DFT results

crystal & case & theory & remark & dissociation energy (T = 0 K) [eV] \\
\hline
gas-phase dissociation HfEtCl⁺ (rearranged) → HfCl + C2H5⁺ & - & ωB97M-V//ωB97X-D3(BJ) & not checked against measurements & 4.23 \\
gas-phase dissociation InH(NMe2)2⁻ → In(NMe2)2 + H⁻ & - & ωB97M-V//ωB97X-D3(BJ) & not checked against measurements & 2.83 \\
the gas-phase dissociation AlMe2(O2CH)⁺ → AlMe(O2CH) + CH3⁺ & - & ωB97M-V//ωB97X-D3(BJ) & not checked against measurements & 4.44 \\
the gas-phase dissociation MoClBr⁺ → MoCl + Br⁺ & - & ωB97M-V//ωB97X-D3(BJ) & not checked against measurements & 6.35 \\
gas-phase reaction CHClI₂⁻ (weakly bound complex) → CClI₂ + H⁻ & - & ωB97M-V//ωB97X-D3(BJ) & not checked against measurements & 4.65 \\
gas-phase dissociation HfCp2(OH)2⁻ → HfCp2(OH) + OH⁻ & - & ωB97M-V//ωB97X-D3(BJ) & not checked against measurements; more diffuse functions might bind the anion more; the ion is at best metastable & 2.63 \\
the gas-phase dissociation BH2Ph⁺ → BHPh + H⁺ & - & ωB97M-V//ωB97X-D3(BJ) & not checked against measurements & 8.90 \\
dissociation of gaseous POBr₂⁺ into POBr and Br⁺ & - & ωB97M-V//ωB97X-D3(BJ) & not checked against measurements & 4.04 \\
gas-phase dissociation AlPhCl2⁺ → AlPhCl⁺ + Cl & - & ωB97M-V//ωB97X-D3(BJ) & not checked against measurements & 2.76 \\
the gas-phase dissociation HfClBr2⁺ → HfClBr + Br⁺ & - & ωB97M-V//ωB97X-D3(BJ) & not checked against measurements; spin-contaminated & 8.31 \\
gas-phase dissociation SnMe(NMe2)3⁺ → Sn(NMe2)3 + CH3⁺ & - & ωB97M-V//ωB97X-D3(BJ) & not checked against measurements & 5.45 \\
dissociation of gaseous GeI₃⁺ into GeI₂ and I⁺ & - & ωB97M-V//ωB97X-D3(BJ) & not checked against measurements & 3.63 \\
gas-phase dissociation Si(iBu)Cl3⁻ → Si(iBu)Cl2⁻ + Cl & - & ωB97M-V//ωB97X-D3(BJ) & not checked against measurements & 2.82 \\
gas-phase dissociation InH2Ph⁻ → InH2⁻ + Ph & - & ωB97M-V//ωB97X-D3(BJ) & not checked against measurements & 2.49 \\
the gas-phase dissociation AlMe(nBu)⁻ → Al(nBu) + CH3⁻ & - & ωB97M-V//ωB97X-D3(BJ) & not checked against measurements & 2.78 \\
gas-phase dissociation IrCp(C2Me2)(CO)⁺ → Ir(C2Me2)(CO)⁺ + Cp & C2Me2: 2-butyne & ωB97M-V//ωB97X-D3(BJ) & not checked against measurements & 4.06 \\